Computed values

| formula | case | functional | remark | nuclear quadrupole coupling constant C_Q of ¹⁷O [MHz] | quadrupolar asymmetry |
|---|---|---|---|---|---|
| amorphous InGaZnO4 (a-InGaZnO4) | O atom (bonded to 1 In, 1 Ga and 1 Zn; 3.40 Å from the defect) at an O vacancy holding one H (charge -1; as H on metal; the missing O was bonded to 3 In and 1 Zn; nearest metals Zn at 1.5 Å, Zn at 1.7 Å, Zn at 1.8 Å, Zn at 2.4 Å and Zn at 3.2 Å) | DFT-r2SCAN | such values missed their lab check; a learned potential made the glass; metals trap two of the electrons, and in HSE06 such forms are almost never as stable as charge +1; includes a lasting rearrangement of the glass | 4.58 | 0.30 |